Simulation summary

Formula; System; Functional; Remark; Result
a-SiO2 (4.1 OH/nm²); "band of the antisymmetric Si-C stretch of CH3 bonded to Si (mixed with the rock of CH3 bonded to Si; skeletal bend at Si bonded to two C, N and O; one mode per cell) at the reacting site after the step O-H* + SiMe3(NMe2) → O-SiMe2(NMe2)* + CH4, cell area 1.5 nm²"; GGA-PBEsol; "one small patch, and a learned potential made the glass; the product may have lower forms"; mean length of the stretching bonds 1.854 Å
otherwise H-covered Si(001)-2×1; "band of the Ge-H stretch of GeH2 bonded to two Si (the lower in wavenumber of 2 such; one mode per cell) at the reacting site before the step Cl* + H* → HCl(g) (with one atom from each of two neighbouring top atoms that aren't dimerised (SiH-Cl and GeH-H); each site atom also has an outer H), 2.4 nm² cell"; rev-vdW-DF2; -; mean length of the stretching bonds 1.551 Å
amorphous Si3N4 slab bearing 4.3 NH2 and 4.3 NH per square nanometer of surface; "band of the antisymmetric N-H stretch of NH2 bonded to Si (the lower in wavenumber of 2 such; 2 modes per cell), cell area 1.2 nm²"; GGA-PBEsol; one small patch, and a learned potential made the glass; mean length of the stretching bonds 1.024 Å
NH2/H-terminated AlN(10-10) (one NH2 on each surface Al, one H on each surface N); band of the symmetric N-H stretch of weakly hydrogen-bonded NH2 bonded to Al (4 modes per cell) at the reacting site after the step N-H* + MoO2Cl2 → N-MoO2Cl* + HCl, cell area 0.9 nm²; r2SCAN+rVV10; the product may have lower forms; "mean length of the stretching bonds 1.016 Å; Cartesian force constant between the bond's two atoms (along the bond) 40.1 eV/Å²; hydrogen-bond length from H to N or O 2.33 Å"
hydroxylated (-111) surface of monoclinic HfO2 with 2.3 terminal OH/nm² and 2.3 bridging OH/nm²; "band of the antisymmetric Mo-C stretch of C bonded to Mo and O (mixed with the skeletal bend at Hf bonded to seven O; the higher in wavenumber of 2 such; 2 modes per cell) at the reacting site after the step Mo(CO)6 → Mo(CO)5* + CO, cell area 1.3 nm²"; r2SCAN+rVV10; the product may have lower forms; "mean length of the stretching bonds 1.989 Å; Cartesian force constant between the bond's two atoms (along the bond) 8.5 eV/Å²; share of the named motion in the band 42 %"
amorphous Al2O3 slab bearing 7.2 F atoms per nm² of surface; "band of the Al-F stretch of F bonded to Al (the lower in wavenumber of 2 such; 2 modes per cell), cell area 1.1 nm²"; GGA-PBEsol; one small patch, and a learned potential made the glass; mean length of the stretching bonds 1.665 Å
hydrogen-terminated germanium (111) with one hydrogen atom on every surface atom; band of the antisymmetric Hf-Cl stretch of Cl bonded to Hf (2 modes per cell) at the reacting site after the step Ge-H* + HfCl4 → Ge-HfCl3* + HCl, cell area 1.2 nm²; GGA-PBEsol; the product may have lower forms; mean length of the stretching bonds 2.294 Å